scalar-relativistic LDA predicts that the In + Pt system (two neutral atoms in free space) (lowest electronic state found, relative to the separate atoms) (remark: not checked against measurements; lacks spin-orbit coupling, which matters here) has a pair interaction energy at an interatomic distance of 1.8 Å of 3.648 eV, a pair interaction energy at an interatomic distance of 2 Å of -1.918 eV and a pair interaction energy at an interatomic distance of 2.2 Å of -3.910 eV.
scalar-relativistic MP2 predicts that the In + Te system (two neutral atoms in free space) (lowest electronic state found, relative to the separate atoms) (remark: not checked against measurements; less sure, as one determinant describes the pair poorly) has a pair interaction energy at an interatomic distance of 0.8 Å of 730.1 eV.
scalar-relativistic r2SCAN gives the Be + Rb system (two neutral atoms in free space) (lowest electronic state found, relative to the separate atoms) (remark: not checked against measurements) a pair interaction energy at an interatomic distance of 0.1 Å of 10254.6 eV, a pair interaction energy at an interatomic distance of 0.125 Å of 7095.8 eV, a pair interaction energy at an interatomic distance of 0.15 Å of 5128.5 eV, a pair interaction energy at an interatomic distance of 0.2 Å of 2951.6 eV, a pair interaction energy at an interatomic distance of 0.25 Å of 1887.3 eV and a pair interaction energy at an interatomic distance of 0.3 Å of 1302.6 eV.
scalar-relativistic r2SCAN gives the Zn + Y system (two neutral atoms in free space) (lowest electronic state found, relative to the separate atoms) (remark: not checked against measurements) a pair interaction energy at an interatomic distance of 0.25 Å of 11822.9 eV, a pair interaction energy at an interatomic distance of 0.3 Å of 7594.6 eV, a pair interaction energy at an interatomic distance of 0.35 Å of 5088.6 eV, a pair interaction energy at an interatomic distance of 0.4 Å of 3552.8 eV, a pair interaction energy at an interatomic distance of 0.45 Å of 2531.1 eV and a pair interaction energy at an interatomic distance of 0.5 Å of 1851.6 eV.
scalar-relativistic PBE0 gives the He + Au system (two neutral atoms in free space) (lowest electronic state found, relative to the separate atoms) (remark: not checked against measurements) a pair interaction energy at an interatomic distance of 0.35 Å of 717.6 eV, a pair interaction energy at an interatomic distance of 0.4 Å of 506.0 eV, a pair interaction energy at an interatomic distance of 0.45 Å of 363.4 eV, a pair interaction energy at an interatomic distance of 0.5 Å of 265.2 eV, a pair interaction energy at an interatomic distance of 0.6 Å of 147.7 eV and a pair interaction energy at an interatomic distance of 0.7 Å of 86.29 eV.
scalar-relativistic CCSD(T) gives an isolated pair of neutral Ba and Ir atoms (lowest electronic state found, relative to the separate atoms) (remark: not checked against measurements; lacks spin-orbit coupling, which matters here) a pair interaction energy at an interatomic distance of 1.2 Å of 130.5 eV, a pair interaction energy at an interatomic distance of 1.3 Å of 80.90 eV, a pair interaction energy at an interatomic distance of 1.4 Å of 49.45 eV, a pair interaction energy at an interatomic distance of 1.5 Å of 29.33 eV, a pair interaction energy at an interatomic distance of 1.6 Å of 16.42 eV and a pair interaction energy at an interatomic distance of 1.8 Å of 3.084 eV.
scalar-relativistic CCSD(T) gives the Mn + Ni system (two neutral atoms in free space) (lowest electronic state found, relative to the separate atoms) (remark: not checked against measurements) a pair interaction energy at an interatomic distance of 0.7 Å of 321.2 eV, a pair interaction energy at an interatomic distance of 0.8 Å of 187.1 eV, a pair interaction energy at an interatomic distance of 0.9 Å of 111.2 eV, a pair interaction energy at an interatomic distance of 1 Å of 66.26 eV, a pair interaction energy at an interatomic distance of 1.1 Å of 39.73 eV and a pair interaction energy at an interatomic distance of 1.2 Å of 24.57 eV.
scalar-relativistic CCSD(T) gives an isolated pair of neutral Rb and Bi atoms (lowest electronic state found, relative to the separate atoms) (remark: not checked against measurements; lacks spin-orbit coupling, which matters here) a pair interaction energy at an interatomic distance of 1.8 Å of 15.71 eV, a pair interaction energy at an interatomic distance of 2 Å of 7.934 eV, a pair interaction energy at an interatomic distance of 2.2 Å of 4.052 eV, a pair interaction energy at an interatomic distance of 2.4 Å of 2.120 eV, a pair interaction energy at an interatomic distance of 2.6 Å of 0.855 eV and a pair interaction energy at an interatomic distance of 2.8 Å of 0.065 eV.
scalar-relativistic MP2 gives an isolated pair of neutral Tc and In atoms (lowest electronic state found, relative to the separate atoms) (remark: not checked against measurements) a pair interaction energy at an interatomic distance of 0.4 Å of 5720.9 eV, a pair interaction energy at an interatomic distance of 0.45 Å of 4092.2 eV, a pair interaction energy at an interatomic distance of 0.5 Å of 3031.7 eV, a pair interaction energy at an interatomic distance of 0.6 Å of 1737.5 eV, a pair interaction energy at an interatomic distance of 0.7 Å of 1006.2 eV and a pair interaction energy at an interatomic distance of 0.8 Å of 588.2 eV.
scalar-relativistic PBE0 gives the O + Bi system (two neutral atoms in free space) (lowest electronic state found, relative to the separate atoms) (remark: not checked against measurements) a pair interaction energy at an interatomic distance of 0.2 Å of 10442.9 eV, a pair interaction energy at an interatomic distance of 0.25 Å of 6498.1 eV, a pair interaction energy at an interatomic distance of 0.3 Å of 4207.1 eV, a pair interaction energy at an interatomic distance of 0.35 Å of 2845.9 eV, a pair interaction energy at an interatomic distance of 0.4 Å of 2001.9 eV and a pair interaction energy at an interatomic distance of 0.45 Å of 1447.4 eV.
scalar-relativistic MP2 gives the Ne + S system (two neutral atoms in free space) (lowest electronic state found, relative to the separate atoms) (remark: not checked against measurements) a pair interaction energy at an interatomic distance of 0.8 Å of 87.22 eV, a pair interaction energy at an interatomic distance of 0.9 Å of 52.32 eV, a pair interaction energy at an interatomic distance of 1 Å of 32.33 eV, a pair interaction energy at an interatomic distance of 1.1 Å of 20.57 eV, a pair interaction energy at an interatomic distance of 1.2 Å of 13.47 eV and a pair interaction energy at an interatomic distance of 1.3 Å of 9.112 eV.
scalar-relativistic r2SCAN predicts that the C + Ti system (two neutral atoms in free space) (lowest electronic state found, relative to the separate atoms) (remark: not checked against measurements) has a pair interaction energy at an interatomic distance of 0.35 Å of 842.8 eV, a pair interaction energy at an interatomic distance of 0.4 Å of 607.4 eV, a pair interaction energy at an interatomic distance of 0.45 Å of 451.8 eV and a pair interaction energy at an interatomic distance of 0.5 Å of 341.3 eV.